[MACE-MPA-0 (machine-learned potential)] Zr4NbGa3 (space group I4/mcm): modulus of rigidity (Hill average) = 51.18 GPa, VRH Young's modulus = 132.3 GPa, C11 = 190.1 GPa, C12 = 78.05 GPa, C13 = 59.05 GPa, C33 = 183.7 GPa
[PET-OMat-S+D3(BJ) (machine-learned potential)] Y₆ScInN₈ (space group P2/m): modulus of rigidity (Hill average) = 113.9 GPa, VRH Young's modulus = 278.3 GPa, ν (Hill average) = 0.222
[PET-OMat-S (machine-learned potential)] Cs₂MoOF₅ (space group I4mm): modulus of rigidity (Hill average) = 4.26 GPa, VRH Young's modulus = 11.46 GPa, C11 = 18.74 GPa, C12 = 9.45 GPa, C13 = 9.29 GPa, C33 = 16.99 GPa
[PET-OMAD-S (machine-learned potential)] Zr₃NbAl₂C₂ (space group P3m1): modulus of rigidity (Hill average) = 83.81 GPa, VRH Young's modulus = 204.9 GPa, C11 = 231.6 GPa, C12 = 68.13 GPa, C13 = 72.83 GPa, C33 = 217.9 GPa
[PET-OMat-S (machine-learned potential)] Mg₂AgInS₄ (space group I4̄2m): modulus of rigidity (Hill average) = 17.29 GPa, VRH Young's modulus = 46.76 GPa, C11 = 67.74 GPa, C12 = 47.58 GPa, C13 = 45.54 GPa, C33 = 63.63 GPa
[rVV10] Ca2Mn3ReO16 (space group Cm): modulus of rigidity (Hill average) = 12.87 GPa, VRH Young's modulus = 32.95 GPa, largest normal-mode wavenumber at the simulation cell's Brillouin-zone center = 985.2 cm^-1, excess enthalpy over a mechanical mixture of P3̄m1 CaMn₂O₈ and P3̄m1 CaRe₂O₈ = 1.019 meV/atom, ν (Hill average) = 0.280
[MACE-MPA-0+D3(BJ) (machine-learned potential)] Mg₂Zn₃O₅ (space group C2): modulus of rigidity (Hill average) = 41.95 GPa, VRH Young's modulus = 113.8 GPa, ν (Hill average) = 0.357, vL (polycrystal) = 6.478 km s⁻¹, polycrystalline shear wave velocity = 3.057 km s⁻¹, Debye temperature ΘD from the average sound velocity = 447.2 K
[SevenNet-0+D3(BJ) (machine-learned potential)] Mg₂Cd₅HgTe₈ (space group Cm): modulus of rigidity (Hill average) = 8.37 GPa, VRH Young's modulus = 23.42 GPa, ν (Hill average) = 0.399
[PET-OMat-S (machine-learned potential)] SrMgAg₂In₂ (space group P3̄m1): modulus of rigidity (Hill average) = 16.46 GPa, VRH Young's modulus = 43.57 GPa, C11 = 82.69 GPa, C12 = 48.38 GPa, C13 = 20.28 GPa, C33 = 51.31 GPa
[DFT-PBEsol] LiAgSb₂O₄ (space group Pm): modulus of rigidity (Hill average) = 15.37 GPa, VRH Young's modulus = 39.96 GPa, largest normal-mode wavenumber at the simulation cell's Brillouin-zone center = 648.7 cm^-1, ν (Hill average) = 0.300, vL (polycrystal) = 3.047 km s⁻¹, polycrystalline shear wave velocity = 1.627 km s⁻¹
[PET-OMat-S (machine-learned potential)] Sc2ZrCoCu2Al3 (space group Amm2): modulus of rigidity (Hill average) = 36.87 GPa, VRH Young's modulus = 98.87 GPa, ν (Hill average) = 0.341, vL (polycrystal) = 5.513 km s⁻¹, polycrystalline shear wave velocity = 2.710 km s⁻¹, Debye temperature ΘD from the average sound velocity = 356.1 K
[MACE-MPA-0 (machine-learned potential)] CoPdAu2Sn4 (space group C2/m): modulus of rigidity (Hill average) = 30.75 GPa, VRH Young's modulus = 82.86 GPa, ν (Hill average) = 0.347, vL (polycrystal) = 3.588 km s⁻¹, polycrystalline shear wave velocity = 1.735 km s⁻¹, Debye temperature ΘD from the average sound velocity = 210.4 K
[SevenNet-l3i5+D3(BJ) (machine-learned potential)] Ca₄H₃F₅ (space group Pm): modulus of rigidity (Hill average) = 26.77 GPa, VRH Young's modulus = 71.68 GPa, largest normal-mode wavenumber at the simulation cell's Brillouin-zone center = 1298 cm^-1, excess enthalpy over a mechanical mixture of Pnma CaF₂ and Pnma CaH₂ = 16.47 meV/atom, ν (Hill average) = 0.339, vL (polycrystal) = 6.068 km s⁻¹
[PET-OMat-S (machine-learned potential)] Ba₂HfS₂Se₂ (space group I4/mmm): modulus of rigidity (Hill average) = 27.02 GPa, VRH Young's modulus = 69.13 GPa, C11 = 112.4 GPa, C12 = 28.48 GPa, C13 = 25.11 GPa, C33 = 90.50 GPa
[PET-OMat-S (machine-learned potential)] Zn5CdS2SeTe3 (space group Cm): modulus of rigidity (Hill average) = 23.13 GPa, VRH Young's modulus = 59.97 GPa, largest normal-mode wavenumber at the simulation cell's Brillouin-zone center = 279.5 cm^-1, excess enthalpy over a mechanical mixture of Cm Cd₆S₂SeTe₃ and Cm Zn₆S₂SeTe₃ = -5.626 meV/atom, ν (Hill average) = 0.296, vL (polycrystal) = 3.964 km s⁻¹
[PET-OMat-S (machine-learned potential)] Co₂ZrGe₂ (space group Fmmm): modulus of rigidity (Hill average) = 68.28 GPa, VRH Young's modulus = 178.8 GPa, ν (Hill average) = 0.310, vL (polycrystal) = 5.568 km s⁻¹, polycrystalline shear wave velocity = 2.923 km s⁻¹, Debye temperature ΘD from the average sound velocity = 397.1 K
[CHGNet 0.3.0 (machine-learned potential)] Mo₂WAl₃O₁₂ (space group C2/m): modulus of rigidity (Hill average) = 64.99 GPa, VRH Young's modulus = 171.2 GPa, largest normal-mode wavenumber at the simulation cell's Brillouin-zone center = 768.4 cm^-1, ν (Hill average) = 0.317, vL (polycrystal) = 6.534 km s⁻¹, polycrystalline shear wave velocity = 3.383 km s⁻¹
[rVV10] TlCl₂Br (space group Cm): modulus of rigidity (Hill average) = 6.50 GPa, VRH Young's modulus = 16.95 GPa, ν (Hill average) = 0.304
[MACE-MPA-0 (machine-learned potential)] Y₄NiPd₂PtAs₄ (space group Pm): modulus of rigidity (Hill average) = 40.85 GPa, VRH Young's modulus = 108.1 GPa, largest normal-mode wavenumber at the simulation cell's Brillouin-zone center = 232.8 cm^-1, excess enthalpy over a mechanical mixture of Pmc21 Y₂NiPdAs₂ and Pmc21 Y₂PdPtAs₂ = 8.361 meV/atom, ν (Hill average) = 0.324, vL (polycrystal) = 4.482 km s⁻¹
[DFT-PBEsol] PbCd7S8 (space group Amm2): modulus of rigidity (Hill average) = 10.59 GPa, VRH Young's modulus = 29.92 GPa, ν (Hill average) = 0.413
[EAM (force field)] ZrTiAg (space group I4mm): modulus of rigidity (Hill average) = 28.18 GPa, VRH Young's modulus = 77.44 GPa, C11 = 153.1 GPa, C12 = 67.83 GPa, C13 = 96.25 GPa, C33 = 104.7 GPa
[PET-OMAD-S (machine-learned potential)] Cd₄Zn₂S₃Te₃ (space group Cm): modulus of rigidity (Hill average) = 16.32 GPa, VRH Young's modulus = 44.09 GPa, largest normal-mode wavenumber at the simulation cell's Brillouin-zone center = 281.5 cm^-1, ν (Hill average) = 0.351, vL (polycrystal) = 3.616 km s⁻¹, polycrystalline shear wave velocity = 1.734 km s⁻¹
[rigid-ion Morse (force field)] Mg₅Zn₂O₇ (space group Immm): modulus of rigidity (Hill average) = 104.2 GPa, VRH Young's modulus = 260.5 GPa, ν (Hill average) = 0.251
[DFT-PBEsol] YAlNb2O8 (space group C2): modulus of rigidity (Hill average) = 72.71 GPa, VRH Young's modulus = 194.7 GPa, largest normal-mode wavenumber at the simulation cell's Brillouin-zone center = 786.0 cm^-1, ν (Hill average) = 0.339, vL (polycrystal) = 7.334 km s⁻¹, polycrystalline shear wave velocity = 3.618 km s⁻¹